First-principles data

compound  symmetry  experimental value  method  result
ScHf2Rh3  P4/mmm  -  r²SCAN  C11 167 GPa; C12 169 GPa; C13 154 GPa; C33 190 GPa; C44 58.6 GPa; C66 56.6 GPa
BaNb2As2  I4/mmm  -  r²SCAN  CIELAB lightness 69; CIELAB a* -1; colour coordinate b* -8; chroma (C*_ab) 8
Sr3PN  Pm-3m  -  r²SCAN+rVV10  VB1–VB2 splitting 0.00 eV
La3ScNi8  R3m  -  r²SCAN  Drude plasma energy ħΩ_p 2.72 eV; rms Fermi velocity ⟨v_F²⟩^(1/2) 3.00 ×10⁵ m/s; bulk resistivity × electron mean free path 21.0 ×10⁻¹⁶ Ω m²; minimum unscreened plasma frequency 2.46 eV; ω_p,max 2.84 eV; product of bulk resistivity and mean free path (ρ_0λ) along the optimal axis 19.5 ×10⁻¹⁶ Ω m²
Ti5TaC5  C2/m  -  r²SCAN  3d-projected electron count per Ti site in the occupied bands 2.8; DOS-weighted average of E − E_F over occupied Ti 3d states -2.93 eV; 5d-projected electron count per Ta site in the occupied bands 3.7; 2p-projected electron count per C site in the occupied bands 3.4; DOS-weighted average of E − E_F over occupied C 2p states -3.66 eV
Cu2GaTeS2  Cc  -  r²SCAN  calculated VBM–CBM gap 0.00 eV
Y2InPb3  Cmmm  -  r²SCAN  hyperbolic window width 0.00 eV; average interband ε₂ between 800 and 2500 nm 51
ordered Zr0.5Ti0.5O2  P1  ZrTiO4 (Pbcn): formation enthalpy = -2024.1 kJ/mol (298 K)  r²SCAN  E_f -3.51 eV/atom
CrNi5Sb  P4/mmm  -  r²SCAN  ρλ product along the least favorable axis 20.8 ×10⁻¹⁶ Ω m²; current spin polarization 63 %
K5CoPoO2  P4/mmm  -  r²SCAN+rVV10  effective mass of electrons in the (001) plane 0.87 m_0; m_e* along c 0.94 m_0
BaV2O2F8  P-1  -  r²SCAN+rVV10  2p-projected electron count per F site in the occupied bands 5.6; mean energy of the filled fluorine 2p states measured from the valence band edge -2.02 eV
ZrNbGa6  P4/mmm  -  r²SCAN  C11 236 GPa; C12 98.3 GPa; C13 48.5 GPa; C33 239 GPa; C44 90.2 GPa; C66 131 GPa
Fe3Al2B2  P2/m  -  r²SCAN  3d-projected electron count per Fe site in the occupied bands 7.0; DOS-weighted average of E − E_F over occupied Fe 3d states -2.32 eV; 3p-projected electron count per Al site in the occupied bands 2.2; DOS-weighted average of E − E_F over occupied Al 3p states -4.50 eV; 2p-projected electron count per B site in the occupied bands 2.7; DOS-weighted average of E − E_F over occupied B 2p states -5.57 eV
ZrW6Mo5  Immm  -  r²SCAN  mean atoms-in-molecules (AIM) charge on Zr 1.21 e; mean atoms-in-molecules (AIM) charge on W -0.23 e; mean atoms-in-molecules (AIM) charge on Mo 0.04 e
LiNbI6  C2/m  -  r²SCAN shifted to the HSE06 gap+SOC  index of refraction at 25° to the a-axis for a wavelength of 589 nm 2.39; RI at 589 nm (along b) 2.71; refractive index n for 589 nm light polarised at 46° to the c axis 3.06
Y5Ir2Bi  I4/mcm  -  r²SCAN  K 56.1 GPa
PuSeS  P21/c  -  r²SCAN  N(E_F) including spin-orbit coupling 0.64 per eV per atom
RbCuScBr6  P1  -  r²SCAN+U+rVV10  volume per atom 31.4 Å³ per atom
LaNi2SbN  Cmcm  -  r²SCAN  calculated VBM–CBM gap 0.00 eV
ordered SnSe0.5S1.5  R-3m  -  r²SCAN+rVV10  G 21.0 GPa; Young's modulus E 52.2 GPa; transverse contraction ratio 0.24; D_calc 4.71 g/cm³; K 24.2 GPa; universal anisotropy 6.0
CaAgPdF6  C2/c  -  r²SCAN  mean atoms-in-molecules (AIM) charge on Ag 0.91 e; mean atoms-in-molecules (AIM) charge on Ca 1.69 e; mean atoms-in-molecules (AIM) charge on Pd 1.54 e; mean atoms-in-molecules (AIM) charge on F -0.69 e
GdPt2In  P63/mmc  -  r²SCAN  volume dependence of the magnetic moment, ∂ln m/∂ln V 0.06; K 130 GPa
Li2ThSnBr8  P-1  -  r²SCAN+rVV10  mean atoms-in-molecules (AIM) charge on Li 0.90 e; mean atoms-in-molecules (AIM) charge on Th 2.45 e; mean atoms-in-molecules (AIM) charge on Sn 1.22 e; mean atoms-in-molecules (AIM) charge on Br -0.68 e
orthorhombic copper(II) tantalate  Pmmm  -  r²SCAN+U  Cu-site μ_spin magnitude (incl. SOC) 0.70 μB
Y2Ru5SnB2  P4/mbm  -  r²SCAN  average Bader volume of Y 13.1 Å³; average Bader volume of Ru 17.3 Å³; average Bader volume of Sn 17.3 Å³; average Bader volume of B 8.3 Å³
Zr3Cu4Ge6  I4/mmm  -  r²SCAN  Im ε_inter at ħω = 0.5 eV 54; Im ε_inter at ħω = 0.75 eV 41; Im ε_inter at ħω = 1 eV 40; Im ε_inter at ħω = 1.25 eV 35; Im ε_inter at ħω = 1.5 eV 35; Im ε_inter at ħω = 2 eV 23
BaSrInGa  Amm2  -  r²SCAN  C44 12.8 GPa; C55 20.0 GPa; C66 26.2 GPa
Pr2O2IBr  P4mm  -  r²SCAN+rVV10  conduction-band effective mass 1.00 m_0
Sr3HfGe2O9  P-3m1  -  r²SCAN  VB1–VB2 splitting 0.00 eV
marcasite-type chromium diantimonide  -  -  r²SCAN  mean atoms-in-molecules (AIM) charge on Cr 0.74 e; mean atoms-in-molecules (AIM) charge on Sb -0.37 e
V4Cr3Pt  P4/mmm  -  r²SCAN  N(E_F) including spin-orbit coupling 0.64 per eV per atom; E_coh with spin-orbit coupling 4.46 eV/atom
Ba2Cu2Ga  R-3m  -  r²SCAN+rVV10  Im ε_inter at ħω = 3 eV 5.9; Im ε_inter at ħω = 5 eV 3.7